* La₂CaAl in P4/mmm, tetragonal: HISS+SOC DOS within ~0.2 eV of E_F 0.923 states/eV per atom, average Fermi velocity 2.476 10⁵ m/s
* Mg₂Zn₂SnPbO₈ in C2/m, monoclinic: GGA-PBEsol average volume per atom 12 Å3/atom
* InAl₅As₃Sb₃ in P3m1, trigonal: GGA-PBEsol min. optical phonon freq. at Γ (imag. as negative) 31.98 1/cm, average κ_L at 300 K 19.45 W/mK, lattice thermal conductivity κ_⊥ (normal to c) at 300 K 22.88 W/mK, average lattice thermal conductivity of the isotopically pure crystal at 300 K 19.64 W/mK
* V₆Mo in R3̄, rhombohedral, ε_biax = +1.5% in the (0001) plane: GGA-PBEsol DOS within ~0.2 eV of E_F 1.456 states/eV per atom, strain energy E_s 3.669 meV per atom, avg. in-plane stress (+ = tension) 2.811 GPa